DFT results

compound & symmetry & system & experiment & functional & remark & result \\
\hline
orthorhombic RuSnS₄ & No. 65 & - & - & LAK & doubtful: it includes the strain energy of another functional's geometry & energy of formation -0.26 eV/atom \\
tetragonal cesium germanium iodide & No. 127 & - & CsGeI3 (phase not stated): band gap 1.6 eV (approximate value) & PBEsol & doubtful: differences from other cells or methods may come from unequal k-meshes, smearings or other settings & calculated band gap 0.30 eV \\
HfSeN2S & I-4m2 & - & - & PET-MAD-S 1.6 (machine-learned potential) & - & energy of formation -0.20 eV/atom \\
trigonal PbSi₃C₃Sn & No. 156 & - & - & PBE & - & energy of formation 0.41 eV/atom \\
Zn2HfO4 & Fd-3m & - & - & PBE & - & energy of formation -2.11 eV/atom \\
tetragonal Sr₂ZrTiO₆ & No. 124 & +1% biaxial strain in the (001) plane & - & PBEsol & doubtful & mean electron mass 0.77 m_e \\
trigonal SnGeO₄ & No. 150 & on the lattice of SnSiO4 & - & r2SCAN & - & hole mass (harmonic mean over directions) 1.538 m_e \\
monoclinic BST50 & No. 8 & - & - & PBEsol & - & volume 12.3 Å³/atom \\